DFT results

With PBEsol+SOC, we obtain for the U2O2Te(101) surface (I4/mmm, No. 139) (3.7 Å film) (remark: doubtful) an E_vac − E_F of 2.43 eV.
With v2-sregTM, we obtain for the MoRu2Ni2(110) surface (I4mm, No. 107) (3.7 Å film) an E_vac − E_F of 4.78 eV.
With HSE06, we obtain for the Pd3Au2Al(010) surface (Cmmm, No. 65) (12.4 Å film) an E_vac − E_F of 4.84 eV.
Calculations on the NbIr4Al5(110) surface (P4/mmm, No. 123) (6.3 Å film) with r²SCAN+SOC yield an E_vac − E_F of 4.83 eV.
With vdW-DF2, we obtain for the CaLa2Pt2PdSn3(110) surface (Amm2, No. 38) (7.9 Å film) an E_vac − E_F of 3.40 eV.
With HSE06, we obtain for the SrMgIrO6(11-20) surface (P312, No. 149) (7.8 Å film) an E_vac − E_F of 5.72 eV.
With optPBE-vdW, we obtain for the (001) surface of CaNiGa2 (Cmcm) (13.8 Å film) an E_vac − E_F of 4.19 eV.
With r²SCAN+D3(BJ)-ATM, we obtain for the Ru6Al5P(001) surface (Immm, No. 71) (18.8 Å film) an E_vac − E_F of 4.74 eV.
With SOGGA, we obtain for the Mg2La8In(001) surface (C2/m, No. 12) (7.6 Å film) an E_vac − E_F of 2.96 eV.
With LDA, we obtain for a film with its surfaces parallel to the (001) planes of Fe2Pt (about 11 Å thick, with Cu for the outermost Fe) an E_vac − E_F of 5.07 eV.
With optB88-vdW, we obtain for a film with its surfaces parallel to the (110) planes of RuIr8 (about 12 Å thick ({100} on the underlying cubic axes), with Au for the outermost Ir) an E_vac − E_F of 5.28 eV.
With r²SCAN, we obtain for the (001) surface of Hf3AuGa3 (C2/m) (12.5 Å film) an E_vac − E_F of 4.22 eV.
Calculations on the TiNiAl2(001) surface (Cmcm, No. 63) (6.2 Å film) with r²SCAN yield an E_vac − E_F of 3.98 eV.
With HSE06, we obtain for the (101) surface of CuAl5 (P4/mmm) (10.9 Å film) an E_vac − E_F of 4.15 eV.
Calculations on the SrMnSi(100) surface (P4/nmm, No. 129) (3.9 Å film) with r²SCAN yield an E_vac − E_F of 3.41 eV.
Calculations on a film with its surfaces parallel to the (010) planes of Ru3Ga2Al (about 13 Å thick ({110} on the underlying cubic axes), with In for the outermost Ga) with r²SCAN yield an E_vac − E_F of 4.41 eV.